DFT results

Crystal, Space group, Method, Remark, Mixing enthalpy with respect to P4/mmm Ba₂HfZrO₆ and P4/mmm Ba₂HfZrS₆ [meV/atom]
ZrHfBa₂S₃O₃, Cmmm, DFT-LDA, doubtful: it includes the strain energy of another functional's geometry, 207.9